{"formula": "monoclinic H1 S2 Sb1", "sg": "C2/m, #12", "xc": "SCAN", "mean electron effective mass [electron masses]": 0.41}
{"formula": "wurtzite ZnS", "sg": "P63mc, #186", "measured": "band gap 3.91 eV (2H, 2 K, gap at Gamma)", "xc": "LAK", "calculated smallest direct gap [eV]": 3.177}